Computed values

Calculations on TaF5 (space group C2/m, No. 12) with optB88-vdW//rev-vdW-DF2 (remark: not checked against measurements; has imaginary modes) yield a ΔHf(298 K) from Ta(s) and F2(g, 1 bar), harmonic approximation of -3.362 eV/atom.
Calculations on paired Sc_Ga and V_N at the 180° DW on (10-10) in wz-GaN (the zigzag inversion boundary IDB*, charge +1, defect at (0.333, 0.667, 0) and (0.333, 0.667, -0.5) of the non-polar parent's cell, one defect per 99 Å² of wall, wall moving held flat) with HSE06 on r2SCAN+rVV10 geometries (remark: not checked against measurements; uncorrected for its images' field, which can attract the wall) yield an energy barrier for the domain wall to step through the defect in the easier direction of 3.084 eV, a harder-direction activation barrier for a domain-wall step across the defect of 3.489 eV, an Ea for domain-wall motion past the defect (overall, easy direction) of 3.842 eV and an overall migration barrier of the domain wall past the defect in the harder direction of 3.859 eV.
With transition-state theory on optB88-vdW//r2SCAN+rVV10, we obtain for the reaction OH* + BuPO3H2 → O2P(OH)Bu* + H2O (BuPO3H2 = butylphosphonic acid) on O-terminated TiN(111) with 1 ML O on the sites of the next N layer and H on 1/3 of the O atoms (0.93 nm² cell, gas at 10 Pa) (remark: r2SCAN+rVV10 missed its lab check on sticking probabilities; from a constrained structure, not a true saddle; with estimated vibrations) an Arrhenius Ea of the reaction from the adsorbed state at 250 °C of 2.43 eV, a common logarithm of the forward reaction rate coefficient (per second, from the adsorbed state) at 250 °C of -12.2 and a decadic logarithm of the reaction probability per incident molecule at 250 °C of -16.5.
Calculations on the gas-phase reaction SiHCl3 + NH3 → SiHCl2(NH2) + HCl with transition-state theory on ωB97M-V//PBE0-D3(BJ) (remark: not checked against measurements; the barrier from the reactants' complex may be much higher) yield a log10(k′/s⁻¹), with k′ the pseudo-first-order rate constant at 100 Pa co-reactant and 200 °C of -3.5, a log10(k′/s⁻¹), with k′ the pseudo-first-order rate constant at 100 Pa co-reactant and 300 °C of -2.4 and a log10(k′/s⁻¹), with k′ the pseudo-first-order rate constant at 100 Pa co-reactant and 400 °C of -1.6.
Calculations on a C atom (in C11H25HfN3; bonded to 3 H and N; 3.0 Å above the adsorbate-free surface's top heavy atom; one of 5 alike) of reacted HfCp(NMe2)3 (turned into C11H25HfN3 (with H2 from the slab, on O)) on α-quartz SiO2(0001) with a geminal silanol surface concentration of 9.7 × 10¹⁴ cm⁻² (coverage 0.70 per nm²) with r2SCAN ΔSCF on r2SCAN+rVV10 geometries (remark: not checked against measurements; other products may be lower) yield a ΔEB(C 1s) relative to C bound to one N and 3 H in gaseous (C5H5)Hf[N(CH3)2]3 of 1.09 eV, a C 1s XPS binding energy shift due to initial-state effects, relative to C attached to 3 H and N in HfCp(NMe2)3 precursor vapor of 1.57 eV and a final-state (relaxation) contribution to the C 1s binding-energy shift vs C bound to 3 H and one N in gaseous CpHf(NMe2)3 of -0.48 eV.
Calculations on H on As's site in zinc-blende AlAs (space group F-43m) (charge +2, H relaxed off the site, no free-carrier scattering, 1e20 defects/cm³) with r2SCAN + T-matrix and Boltzmann transport (remark: this method missed its lab check on dopants that give free carriers; the defect's scattering is probably a little low) yield a lattice thermal conductivity at 300 K with a boundary scattering length of 20 nm of 5.78 W/mK, a lattice thermal conductivity at 300 K with a boundary scattering length of 100 nm of 10.3 W/mK and a lattice thermal conductivity at 300 K with a boundary scattering length of 1000 nm of 16.6 W/mK.
With rev-vdW-DF2 on r2SCAN+rVV10 geometries, we obtain for the reaction Si-O + NH3 → Si-NH2 + H-O of one molecule with one Si-O bond in low-k organosilicate glass (SiCOH) with a 1:1 CH3:Si ratio (Si22C22O33H66 supercell) (at one 1.63 Å bond picked as typical, with the attacked Si bonded to 3 O and 1 C, and the leaving O to 2 Si at an angle of 148° to the bond) (remark: the same calculation in r2SCAN+rVV10 missed its lab check on reaction energies; the glass is a bond-switching model) an energy of the product minus that of the free molecule plus the empty glass of 0.58 eV.
With r2SCAN on r2SCAN+rVV10 geometries, we obtain for one H2 molecule in InGaZnO4 glass (at one cell's bottleneck, centred 1.51 Å from the nearest atom of the undisturbed glass, closest contact H to O 1.86 Å) (remark: not checked against measurements; a learned potential made the glass; bonds of the glass change; for the intact gas, which may also react with the glass; the gas reacts beyond the saddle) a permeation barrier (highest point on the lowest-barrier path through the glass, relative to the free gas) of 1.86 eV and an overall diffusion barrier along the optimal minimum-energy path (MEP) through the glass, referenced to the lowest-energy site of 1.72 eV.